Calculated properties

* GaIn2Se4 (P3m1), atomically thin sheet, 1-layer-thick film: optB88-vdW DOS near E_F (about ±0.2 eV) 0.434 states/eV per atom
* ordered W0.5Mo0.5N (100) (Imm2), 7.2 Å thin film: r2SCAN DOS near E_F (about ±0.2 eV) 0.570 states/eV per atom
* NiGe, film with its surfaces parallel to the (100) planes, t ≈ 8 Å, outermost Ge atoms replaced with Al: LDA DOS near E_F (about ±0.2 eV) 0.546 states/eV per atom
* IrMn3 (P63/mmc): PBEsol DOS near E_F (about ±0.2 eV) 1.099 states/eV per atom
* CdSe (001) (Fm-3m), 14.3 Å thin film: LDA (remark: doubtful) DOS near E_F (about ±0.2 eV) 0.203 states/eV per atom
* ordered W0.5Mo0.5Ge0.5Si1.5 (010) (Amm2), 9.1 Å thin film: r2SCAN DOS near E_F (about ±0.2 eV) 0.435 states/eV per atom
* fct PtCo (101), 10.9 Å thin film: PBE DOS near E_F (about ±0.2 eV) 1.191 states/eV per atom, DOS spin polarization near E_F -67.06 %, maximum site-projected spin moment 1.961 μB
* ordered PtGe0.5Si0.5 (010) (Pmc21), 12.2 Å thin film: r2SCAN DOS near E_F (about ±0.2 eV) 0.410 states/eV per atom
* GaAgAuCo (110) (P4mm), 6.1 Å thin film: PBEsol DOS near E_F (about ±0.2 eV) 0.730 states/eV per atom
* LaCu2 (P6/mmm): PBEsol DOS near E_F (about ±0.2 eV) 0.607 states/eV per atom, average band velocity magnitude at E_F 5.447 10⁵ m/s
* orthorhombic CV2 (010), 8.5 Å thin film: PBEsol DOS near E_F (about ±0.2 eV) 0.819 states/eV per atom
* BiMn (10-10) (P63/mmc), 14.6 Å thin film: r2SCAN DOS near E_F (about ±0.2 eV) 0.374 states/eV per atom, maximum site-projected spin moment 3.901 μB
* CoNiGeSi (P4mm), (110) surface, 8.9 Å film: PBE DOS near E_F (about ±0.2 eV) 0.592 states/eV per atom
* ordered Hf0.5Ti0.5SSe (P2/m), atomically thin sheet, 2-layer: LDA (VWN) DOS near E_F (about ±0.2 eV) 0.136 states/eV per atom
* CuAu I: WC DOS near E_F (about ±0.2 eV) 0.310 states/eV per atom, average band velocity magnitude at E_F 10.83 10⁵ m/s
* Sn3Rb, film with its surfaces parallel to the (0001) planes, roughly 8 angstroms thick: PBE DOS near E_F (about ±0.2 eV) 0.408 states/eV per atom